At the HSE06 level, an N vacancy in the interfacial region of pseudomorphic Al0.5Ga0.5N on GaN(0001) (1.0 Å into the Al0.5Ga0.5N from interface 1, the Ga face, (0001), of GaN against Al0.5Ga0.5N, at a site bonded to 1 Al + 3 Ga) (remark: one site in one model) shows a total spin magnetization in charge state +3 of 0.00 μB and a shortest Ga···Ga separation across the vacancy, charge state +3 of 3.88 Å.

At the transition-state theory on r²SCAN+rVV10 level, the reaction Si-O + H2O → Si-OH + H-O of one molecule with one Si-O bond in P-doped silica glass (PSG, atomic P/Si = 1/8, Si32P4O74 supercell) (at one 1.62 Å bond picked as typical, with the attacked Si bonded to 4 O, and the leaving O to 2 Si at an angle of 148° to the bond) (remark: not checked against measurements; the glass is a bond-switching model; may be several orders of magnitude too high; no tunnelling or back reaction) shows an intrinsic rate constant at 25 °C with the molecule in place at the bond (log10 of the value in s⁻¹) of -15.1 and a log10 per-bond rate (s⁻¹, equilibrated with 1 bar of gas, 25 °C) of -19.5.

At the ωB97M-V/SMD//B3LYP-D4 level, the second transition state in the aqueous cleavage of the Ga-O bond of Ga(OH)2(H2O)-OSn(OH)3 (a cluster model of an oxide of In, Ga, Zn or Sn, such as IGZO or ITO) by HF (3 further explicit waters, etchant at 1 mol/L, a path on which the metal first binds the new group; at this point: Ga-O breaks) shows a Wiberg bond index (WBI) for the Ga-O bond to the departing group of 0.12, a charge of the central Ga in Knizia's intrinsic atomic orbital scheme of 1.41 e and a leaving-oxygen IAO charge of -0.88 e.

According to r2SCAN, an H atom (neighbours Zn at 1.71 Å (which has 4 O), Zn at 1.76 Å (3 O); nearest O at 2.65 and 2.70 Å) at interstitial H (charge -1; as H on metal; nearest metals Zn at 1.7 Å, Zn at 1.8 Å, In at 2.7 Å, Zn at 2.7 Å and Zn at 2.9 Å) in amorphous InZnO_x (In/Zn = 1/3) (remark: such values missed their lab check, which had only other elements; a learned potential made the glass; usually not the lowest form at this charge) has a C_Q(²H) of 0.040 MHz and an electric-field-gradient (EFG) asymmetry η of 0.68.